Q: What does harmonic transition-state theory on RPBE//rev-vdW-DF2 give for the reaction CH3NC* → CH2NC* + H* on Ru(0001)?
A: The log10(k_f/s⁻¹) at 200 °C is 3.7, the log10(k_f/s⁻¹) at 300 °C is 5.2, the log10(k_f/s⁻¹) at 400 °C is 6.3 and the base-10 logarithm of the per-site reverse rate constant in s⁻¹ at 300 °C and unit coverages is 5.4.